DFT results

the reaction Ir(MeCp)(cod)* + O* → Ir(cyclo[CCH2CH2CHCHCH2CH2CH])(MeCp)* + OH* on Ir(100), cod: 1,5-cyclooctadiene | harmonic transition-state theory on RPBE//rev-vdW-DF2 (remark: an adsorbate's ring lies on the surface, and has nearly left its metal; a lower path, on which other bonds change too, may exist) | log10 of the backward rate constant in s⁻¹ (300 °C, per site at unit coverages) -10.6
the reaction Ru(cymene)(chd)* → Ru(cyclo[CH2CHCHCHCHCH])(cymene)* + H* on Ru(0001), chd: 1,3-cyclohexadiene, cymene: p-cymene | harmonic transition-state theory on optB88-vdW//rev-vdW-DF2 (remark: the same calculation in rev-vdW-DF2 missed its lab check on barriers; an adsorbate's ring lies on the surface, and has nearly left its metal) | log10 of the backward rate constant in s⁻¹ (300 °C, per site at unit coverages) -13.9